Calculated properties

With r²SCAN, we obtain for O vacancy close to the Si(001)/HfSiO4 interface (lower Si(001) face, interface 2 with a-HfSiO4, site 2.9 Å into the HfSiO4, bonded to 3 Hf) (remark: one site in one model; one charge is only metastable; includes a wider rearrangement of the stack; the carrier is trapped on other atoms nearby; not converged with the cell's size; the same calculation in HSE06 missed its lab check) a transition level above valence band of Si (+1/0) of -0.28 eV.
With r²SCAN, we obtain for a regular Si-Si bond with added 2 H near the interface of SiO2 on Si(001) (a-SiO2 side of interface 2, d = 0.2 Å) (remark: one site in one model; one charge is only metastable; the passivant doesn't stay bonded at the defect; the defect moves or rebonds away from this site; its depth differs with its charge; the same calculation in HSE06 missed its lab check) a transition level above valence band of Si (+1/0) of -1.50 eV.